{"compound": "Nb4Co3Ir", "space_group": "Pm", "method": "r2SCAN", "Co–neighbour distance averaged over the 11 closest atoms [Å]": 2.688, "Ir–neighbour distance averaged over the 11 closest atoms [Å]": 2.725}
{"compound": "Mg2Cd2S3Se", "space_group": "Cm", "system": "(010) surface, 10.3-Å-thick slab", "method": "r2SCAN", "surface formation energy [J/m2]": 0.49}